Task: estimate the PBEsol result for the barium iridium manganese oxide Ba3IrMn2O9 (#160) ((0001) in-plane biaxial strain of -1.5%).
Answer: volume 12.7 Å³/atom